DFT results

amorphous In-Ga-Zn-O (In:Ga:Zn = 2:3:1), O atom (neighbours Zn at 1.89 Å (which has 4 O), Ga at 2.06 Å (5 O), In at 2.12 Å (6 O), In at 2.14 Å (6 O)), defect-free, quenched sample 1, rearranged to a lower form, 1 eV broadening, energy scale calibrated to ZnO's measured peak by LAK with a full core hole on r2SCAN geometries (remark: not checked against measurements; a learned potential made the glass) -> oxygen K-edge photoabsorption cross section at peak 1 of 4 1.00 Mb, O K-edge XAS peak cross-section (peak 2 of 4) 0.73 Mb, maximum cross-section of the 3rd of 4 peaks in the O K-edge absorption spectrum 0.77 Mb, O K-edge XAS peak cross-section (peak 4 of 4) 0.64 Mb
Al7BN8 (Cm), Al-site Bi, an ordered alloy, on the 4b site with 4 N neighbours at a mean 1.88 Å by DD-RSH-CAM (remark: spin-orbit coupling matters here, and is left out) -> (2+/+) defect level above the top of the valence band 2.21 eV, (2+/+) defect level below the bottom of the conduction band 3.68 eV, (+/0) defect level above the top of the valence band 2.62 eV, (+/0) defect level below the bottom of the conduction band 3.28 eV
Rh (Fm-3m), Co solute atom at the (111) surface, unreconstructed, with the B step (close-packed, with a triangular microfacet), on the vicinal (332) surface with terraces 12.3 Å wide, one Co per 8.0 Å of step, with Co attached to the step as an adatom by PBEsol (remark: converged only to about 0.04 eV) -> change in work function (Φ − Φ_clean) 0.02 eV
W(110) (clean), band of the W-C stretch of CH bonded to two C and W (mixed with the skeletal bend at CH bonded to two C and three W; bend of CH bonded to two C and W; the higher in wavenumber of 2 such; one mode per cell) at the reacting site after the step RuCp2 → Ru(C5H5)* + C5H5*, 1.1 nm² cell by rev-vdW-DF2 (remark: such values missed their lab check in r2SCAN+rVV10; the product may have lower forms) -> harmonic frequency 614 cm-1
BN (F-43m), O on N's site next to a vacancy of B, charge 0, spin 1, about C3v symmetry, nucleus: N with 4 B at 1.56 to 1.58 Å, 2.46 Å from the atom with the most spin, mean of 6 alike by DD-PBE0 on HSE06 geometries -> a_iso(¹⁴N) 3.04 MHz, ¹⁴N anisotropic hyperfine constant b (A∥ = a + 2b) 1.14 MHz, e²Qq/h (¹⁴N) 0.18 MHz, spin density integrated over the atom's Voronoi cell 0.035 electrons
gaseous Fe(C6H6)(C4H6), name: (benzene)(butadiene)iron by ωB97X-D3(BJ) -> smallest iron–carbon internuclear separation (central atom to ligand) 1.992 angstrom, longest centre–ligand distance r_max(Fe–C) 2.088 angstrom, C4H6-Fe-C6H6 angle 174 degrees
the aqueous cleavage of the Ge-O bond of Ge(OH)3-OSiH3 (a cluster model of SiGe's oxide) by HF, 2 further explicit waters, etchant at 1 mol/L, associative path by PBE0-D3(BJ)/SMD//B3LYP-D4 (remark: this method missed its lab check) -> ΔG(separated reactants → reactant complex) at 25 °C 20.3 kJ mol⁻¹, ΔG_TS1 referenced to the separate reactants (Ge–F bond making and H transfer, T = 25 °C) 36.6 kJ mol⁻¹, relative Gibbs energy of intermediate 1 (adduct, 25 °C, separated reactants = 0) 30.7 kJ mol⁻¹, Gibbs energy ΔG of the 2nd intermediate (addition complex) relative to the infinitely separated reactants at 25 °C 26.2 kJ mol⁻¹, relative Gibbs energy of TS3 (Ge-O scission, 25 °C, separated reactants = 0) 31.1 kJ mol⁻¹, Gibbs free energy of the product complex relative to the separated reactants at 25 °C 20.0 kJ mol⁻¹
amorphous In-Ga-O with In:Ga = 1:1, O atom (bonded to 3 Ga; 3.78 Å from the defect) at interstitial H (charge +1; as a hydroxyl; nearest metals Ga at 2.4 Å, Ga at 2.4 Å, In at 2.8 Å, In at 2.9 Å and Ga at 3.0 Å) by r2SCAN (remark: such values missed their lab check; a learned potential made the glass; includes a lasting rearrangement of the glass) -> ¹⁷O quadrupolar coupling constant C_Q 5.24 MHz, EFG asymmetry parameter η 0.42